DFT results

ordered CdSe0.5Te0.5 (Cm), +2% biaxial strain in the (001) plane, other dimensions held | DFT (PBEsol) (remark: doubtful: the gap is so narrow that the bands may be inverted) | hole mass (harmonic mean over directions): 0.113 m_e
B2 CsBr, at 2 GPa | r2SCAN meta-GGA (remark: doubtful) | hole mass (harmonic mean over directions): 1.046 m_e
lanthanum lutetium aluminum oxide LaLuAl2O6 (I-42m), +3.6% uniaxial strain along [001] | PBE+D3(BJ) | hole mass (harmonic mean over directions): 0.933 m_e
ordered W0.5Mo0.5Se1.75Te0.25 (P3m1) | r2SCAN+rVV10 | hole mass (harmonic mean over directions): 1.426 m_e
sodium niobium selenide NaNbSe2 (P63/mmc), -1.2% biaxial strain in the (0001) plane | DFT-LDA (remark: doubtful) | hole mass (harmonic mean over directions): 0.826 m_e
cubic BP | r2SCAN meta-GGA | hole mass (harmonic mean over directions): 0.260 m_e
CaPbZrTiO6 (Pm) | SCAN (remark: doubtful) | hole mass (harmonic mean over directions): 2.391 m_e
Sr2SnZrO6 (Amm2), at 8 GPa | DFT (PBE) (remark: doubtful) | hole mass (harmonic mean over directions): 1.305 m_e
ordered ScMg0.5Cd0.5AlO4 (Pm), on the lattice of Sc2MgCdGa2O8 | DFT (PBEsol) | hole mass (harmonic mean over directions): 1.642 m_e
ordered PbZr0.5Ti0.5O3 (Pmm2), +1.5% uniaxial strain along [100], other dimensions held | DFT (PBEsol) (remark: doubtful) | hole mass (harmonic mean over directions): 0.528 m_e
ordered PbS0.25Se0.25Te0.5 (Pmm2), +1.6% biaxial strain in the (010) plane | r2SCAN meta-GGA | hole mass (harmonic mean over directions): 0.138 m_e
ordered SrHf0.5Ti0.5O3 (P4/m) | PBE+U | hole mass (harmonic mean over directions): 1.221 m_e